First-principles data

crystal  space group  system  functional  remark  result
rock salt GaN with Mg on 12.5% of the cation sites and Ge on 12.5% of the cation sites  -  stress-free, one quasi-random Ga36Mg6Ge6N48 cell  r2SCAN+rVV10  -  V per cation 18.74 Å3
amorphous indium-zinc oxide (1:2 In:Zn)  -  Zn atom (bonded to 5 O at 1.93 to 2.22 Å), defect-free, melt-quenched sample 3  r2SCAN with semicore states  such values missed their lab check; a learned potential made the glass  ⁶⁷Zn NQCC (C_Q) -30.4 MHz
amorphous In-Ga-Zn oxide (In:Ga:Zn = 3:2:1)  -  In atom (with a share of the trapped electrons; neighbours O at 2.15, 2.31, 2.32, 2.51, 2.55 and 2.65 Å; nearest metal In at 2.95 Å; 2.65 Å from the defect) at interstitial H (charge -1; as a hydroxyl; nearest metals Ga at 2.4 Å, Ga at 2.5 Å, Zn at 2.5 Å, In at 2.7 Å and In at 2.7 Å)  r2SCAN  such values missed their lab check, which had only other elements; a learned potential made the glass; it may ionize in a larger cell; metals trap two of the electrons, and in HSE06 such forms are almost never as stable as charge +1  C_Q(¹¹⁵In) 238 MHz; EFG asymmetry parameter η 0.66
diffusion of the pair of substitutional B and a vacancy on Si sites along the coincidence interface of tetragonal MoSi2(110) with N-terminated TiN(111)  -  domain-matched at 4:9 surface unit cells, 0.1° twist, TiN carrying strains of 0.9% and 0.6%  r2SCAN  this method missed its lab check; an idealized interface  migration energy barrier in the [-111] direction 1.84 eV; in-plane migration barrier perpendicular to [-111] 1.84 eV; lowest activation energy for migration along the boundary minus that in the bulk 1.22 eV; migration barrier in the easiest direction minus the bulk's, plus the segregation energy -0.96 eV
Pt on Ru's site in amorphous Ru46W28N26  -  mean over sites  r2SCAN  not checked against measurements; a learned potential made the glass; only 1 site gave a value; sites were chosen for an easy hop of the host's atom  binding energy to a neighboring Ru vacancy (positive = attractive) 0.12 eV
wurtzite zinc oxide  -  Mg<sub>Zn</sub>-Cu<sub>Zn</sub> associate, charge 0, spin 1/2, about C1 symmetry, nucleus: Cu with 4 O at 1.89 to 2.04 Å, part of the defect and with the most spin  HSE06  transition-metal guests' couplings missed their lab check; the orbital term is left out, and may be large  ⁶³Cu anisotropic hyperfine constant b (A∥ = a + 2b) 285 MHz
ordered Hf<sub>0.5</sub>Zr<sub>0.5</sub>O<sub>2</sub>  Pc  W<sub>Hf</sub>-La<sub>Zr</sub> associate, polar orthorhombic phase, Hf and Zr in alternate (001) planes, charge 0, spin 1/2, about C1 symmetry, nucleus: Zr with 7 O at 2.03 to 2.26 Å, 3.46 Å from the atom with the most spin  DD-PBE0 on HSE06 geometries  not checked against measurements  ⁹¹Zr quadrupole coupling constant C<sub>Q</sub> 24.4 MHz
clean m-HfO<sub>2</sub>(001)  -  surface O atom (bonded to 2 Hf, and to B of the adsorbate; level with the adsorbate-free surface's top heavy atom) beside intact adsorbed BCl3, at a coverage of 0.95/nm²  r2SCAN on r2SCAN+rVV10 geometries  the surface is metastable, as it has a lower form; at best metastable, as a reacted form is lower; a bond of the surface opens  ground-state partial charge on O from Bader analysis -1.51 e; final-state partial charge on O from Bader analysis, including the charge of the core hole -0.90 e
amorphous phase of In-Ga-Zn-O with 2:1:1 cation stoichiometry  -  O atom (bonded to 1 In, 1 Ga and 1 Zn; 2.55 Å from the defect) at an O vacancy holding one H (charge -1; as H on metal; the missing O was bonded to 1 In and 2 Ga; nearest metals Ga at 1.9 Å, Ga at 2.0 Å, In at 2.3 Å, In at 3.0 Å and Zn at 3.5 Å)  HSE06 on r2SCAN geometries  such values missed their lab check; a learned potential made the glass; it may ionize in a larger cell; metals trap two of the electrons, and in HSE06 such forms are almost never as stable as charge +1  oxygen-17 quadrupolar coupling C_Q 4.58 MHz
SiC  P63mc  interstitial N at the Si core of the basal 30° Shockley partial, 4H polytype, Burgers vector 1/3⟨1-100⟩, line along ⟨11-20⟩, glide plane (0001), core structure: glide set, with its core atoms paired along the line, one defect per 12.3 Å of line  HSE06 on r2SCAN geometries  the same calculation in r2SCAN missed its lab check in Si  E<sub>b</sub> to the dislocation (E<sub>b</sub> > 0 attractive), E<sub>F</sub> at midgap, q<sub>core</sub> = +1, q<sub>bulk</sub> = 0 2.22 eV; segregation energy to the dislocation for charge state +1, sign chosen so that positive means attraction 2.84 eV; segregation energy to the dislocation for charge state -1, sign chosen so that positive means attraction 1.99 eV
clean (0001) surface of β-Si<sub>3</sub>N<sub>4</sub>  -  F atom (in F2S; bonded to S; F-S 1.54 Å) of reacted SF6 (split into F2S (on N) and 4 × F (on Si)), at a coverage of 0.67/nm²  HSE06 ΔSCF on r2SCAN+rVV10 geometries  not checked against measurements; the surface is metastable, as it has a lower form; other products may be lower  F 1s binding energy shift relative to F bonded to S in gas-phase SF<sub>6</sub> -1.28 eV
EtOH adsorbed on Ge(100)-(2×1), with one SH and one H on each dimer, and every SH on the same side of the row  -  undissociated, 0.78 molecules/nm²  r2SCAN+rVV10 in VASP  not checked against measurements  E<sub>ad</sub> (negative values indicate attraction to the surface) -0.57 eV
zinc blende AlN with As on 4.17% of the anion sites  -  Al<sub>48</sub>N<sub>46</sub>As<sub>2</sub> supercell, zero stress  r2SCAN  not checked against measurements  ΔE vs. wurtzite (B4) 55.7 meV per formula unit
a-InGaZnO<sub>4</sub> (cooling rate 3 K/ps)  -  O atom (bonded to 1 Ga and 2 Zn at 1.81 to 2.04 Å), defect-free, melt-quenched sample 6  LAK on r2SCAN geometries  such values missed their lab check; a learned potential made the glass  oxygen-17 quadrupolar coupling C_Q -5.42 MHz
gas-phase abstraction Mo((CH3)3CN)2Cl2 + SiH3 → Mo((CH3)3CN)2Cl + SiH3Cl  -  -  transition-state theory with Eckart tunneling on ωB97M-V//ωB97X-D3(BJ)  not checked against measurements; overstated, as the saddle lies below the reactants  log₁₀ reaction probability per collision (100 °C, high-pressure limit) 0.0; log₁₀ reaction probability per collision (200 °C, high-pressure limit) -0.3; log₁₀ reaction probability per collision (300 °C, high-pressure limit) -0.9; log₁₀ reaction probability per collision (400 °C, high-pressure limit) -1.4
R-3c α-Ga<sub>2</sub>O<sub>3</sub> with 1.56% In_Ga (In concentration 6.5×10²⁰ cm⁻³)  -  periodic dopants in the neutral charge state, lattice vectors of the r2SCAN-relaxed undoped host, spin-orbit effects omitted  LAK on r2SCAN geometries  the same calculation in HSE06 missed its lab check  calculated doping-induced band gap change between the host-like band edges 0.006 eV
amorphous indium-zinc oxide (1:5 In:Zn)  -  H atom (neighbours Zn at 1.80 Å (which has 3 O), In at 1.91 Å (4 O); nearest O at 3.01 and 3.05 Å) at an O vacancy holding one H (charge +1; as H on metal; the missing O was bonded to 1 In and 3 Zn; nearest metals In at 2.0 Å, Zn at 2.1 Å, Zn at 2.3 Å, Zn at 3.1 Å and Zn at 3.2 Å)  HSE06 on r2SCAN geometries  such values missed their lab check, which had only other elements; a learned potential made the glass  ²H quadrupolar coupling constant (C_Q) 0.035 MHz; EFG asymmetry parameter η 0.88
amorphous In-Ga oxide (In:Ga = 2:1)  -  O atom (bonded to 1 In and 2 Ga at 1.87 to 2.17 Å), defect-free, quenched sample 4  LAK on r2SCAN geometries  such values missed their lab check; a learned potential made the glass  oxygen-17 quadrupolar coupling C_Q 4.57 MHz
reaction in which HO<sub>2</sub>⁻ in water oxidizes the silicon–silicon bond of the Si model cluster SiH<sub>2</sub>(SiH<sub>3</sub>)-SiH<sub>3</sub>  -  4 extra explicit H2O, [etchant] = 1 M, multistep oxidation pathway  PBE0-D3(BJ)/SMD//B3LYP-D4  this method missed its lab check; the change with temperature is unreliable  log10 of the reaction rate per bond in 1/s from the Eyring equation at 80 °C with 1 M etchant 4.1
Si<sub>4</sub>O<sub>5</sub>N<sub>2</sub>/Si(001)  -  Si dangling bond (backed by three Si, a model of the Pb1 centre) with As in place of the Si near the interface, 1.1 Å deep in Si, measured from interface 2  HSE06  one site in one model; this method missed its lab check  isotropic HFCC (75As) of the atom with the largest spin population, charge state +1 -4.2 MHz
gas-phase reaction Nb(SiH3)F4 → NbF4 + SiH3  -  -  a collision-limit estimate on r2SCAN-D4//PBE0-D3(BJ)  not checked against measurements  log10 of the upper limit to the high-pressure-limit rate constant (s⁻¹) at 200 °C -1.3; log10 of the upper limit to the high-pressure-limit rate constant (s⁻¹) at 300 °C 2.0; log10 of the upper limit to the high-pressure-limit rate constant (s⁻¹) at 400 °C 4.4
the reaction Hf(MeCp)2(NH2)* → Hf(MeCp)(NH2)* + (MeCp)* on Hf/N-terminated HfN(100)  -  -  optB88-vdW//rev-vdW-DF2  the same calculation in rev-vdW-DF2 missed its lab check; only an estimate, as no saddle converged  activation energy from the adsorbed reactant 0.17 eV
amorphous SiO<sub>2</sub> surface with 4.1 OH groups per square nanometer  -  reaction (O)2SiHCl* + H2O → (O)2SiH(OH)* + HCl (co-reactant's ligand exchange; following O-H* + SiHCl3 → O-SiHCl2* + HCl and then O-H* + O-SiHCl2* → (O)2SiHCl* + HCl; the grafted Si is bonded to two O of the surface), 1.45 nm² supercell  HSE06-D3(BJ)//r2SCAN+rVV10  not checked against measurements; one patch of a glass that a learned potential made  energy of adsorption of the unreacted species (exothermic taken as negative) -0.55 eV; overall reaction energy ΔE (isolated reactants → isolated products) -0.10 eV; overall reaction energy at the most favourable site found (isolated reactants → isolated products) -0.16 eV; net energy change for adsorption plus surface reaction, starting from separated reactants and excluding product desorption -0.44 eV; ΔE<sub>des</sub> (gaseous product) 0.34 eV
SiH<sub>3</sub>CH<sub>3</sub>* → CH<sub>3</sub>* + SiH<sub>3</sub>* on Si-terminated NiSi<sub>2</sub>(111) with 15.6 preadsorbed Si atoms/nm²  -  surface cell area 1.15 nm²  optB88-vdW//rev-vdW-DF2  the same calculation in rev-vdW-DF2 missed its lab check on clean surfaces' barriers  activation energy from the adsorbed reactant 1.81 eV; TS energy vs. gas-phase reactant 1.51 eV
Cl-covered Si(001)-(2×1) with rebonded SB step edges, apart from the reacting sites  -  reaction Br* + H* → HBr(g) (recombinative desorption) at two neighbouring rebonded atoms at a step's foot (Ge-Br and Ge-H), 4.73 nm² surface cell  HSE06-D3(BJ)//r2SCAN+rVV10  not checked against measurements  ΔE to the non-interacting products (reaction energy) 2.56 eV
theta-alumina  -  H<sub>i</sub>-Hf<sub>Al</sub> associate, global-minimum configuration found for each charge state  r2SCAN  not checked against measurements  P<sub>min</sub> (q = 0), lowest principal value of the elastic dipole tensor P<sub>ij</sub> (P > 0 for expansion) 12.8 eV; middle principal value of the elastic dipole tensor P<sub>ij</sub> at q = 0 (positive = expands the crystal) 18.8 eV; highest principal component of the elastic dipole tensor, P<sub>max</sub> (charge state 0, positive for expansion of the host) 19.8 eV
uncovered (111) face of copper  -  Cl atom (bonded to C, and to Cu of the surface) of intact adsorbed CH3Cl, at a coverage of 1.14/nm²  r2SCAN+rVV10  -  chlorine–carbon bond length 1.80 angstrom; Cl(adsorbate)-Cu(surface) bond distance 2.52 angstrom; height h above the top non-H atom of the adsorbate-free slab 2.6 angstrom
bare ZrN(100)  -  ordered monolayer of the carboxylic acid C13H26O2 (R-COOH → RCOO* + ½ H2, R = dodecyl), 4.77 molecules per nm², 1 per cell  rev-vdW-DF2  not checked against measurements  energy of reaction per attached molecule starting from the unfunctionalised substrate and the gas (negative if downhill) -3.83 eV; area-normalised energy of reaction between the uncoated substrate and the vapour (negative when exothermic) -18.3 eV/nm²; work function of the bare surface 2.73 eV
AlCl3 adsorbed on Al-terminated θ-CuAl2(001) precovered with 3.8 (Cp) per nm²  -  surface cell area 1.83 nm²  RPBE//rev-vdW-DF2  the same calculation in rev-vdW-DF2 missed its lab check on clean surfaces; the surface itself rearranges; the search may have missed a lower arrangement of the layer; the clean surface's cell may differ in width; it binds differently on the clean surface  adsorption energy penalty vs. the clean surface (positive = weaker binding) 0.65 eV
amorphous In-Ga oxide (In:Ga = 1:2)  -  In atom (with a share of the trapped electrons; neighbours O at 2.15, 2.21, 2.26, 2.41 and 2.58 Å; nearest metal Ga at 2.79 Å; 1.75 Å from the defect) at an O vacancy (charge 0; the missing O was bonded to 2 In and 1 Ga; nearest metals Ga at 1.5 Å, In at 1.8 Å, In at 2.3 Å, Ga at 3.4 Å and Ga at 3.4 Å)  HSE06 on r2SCAN geometries  such values missed their lab check, which had only other elements; a learned potential made the glass  C_Q(¹¹⁵In) -322 MHz; EFG asymmetry parameter η 0.81
gaseous SeCl(NEt2)  -  name: chloro(diethylamido)selenium  ωB97M-V without VV10//ωB97X-D3(BJ)  not checked against measurements  mean static electronic polarizability ⟨α⟩ 15.3 Å3
hydroxylated monoclinic ZrO<sub>2</sub>(-111) surface (4.5 bridging OH/nm²)  -  O atom (bonded to H and C, and to Zr of the surface; donating an H bond to O) of intact adsorbed CF3COOH, at a coverage of 0.75/nm²  r2SCAN ΔSCF on r2SCAN+rVV10 geometries  its lab check passed, but had no case like this; at best metastable, as a reacted form is lower; a bond of the surface opens  O 1s binding energy (referenced to the vacuum level of the adsorbate-free surface, calibrated to one measured line) 537.30 eV; O 1s relative binding energy (substrate line set to zero) 2.64 eV; O 1s CLS in the initial-state approximation, relative to the substrate peak 1.27 eV; screening component of the substrate-referenced oxygen 1s binding-energy shift 1.37 eV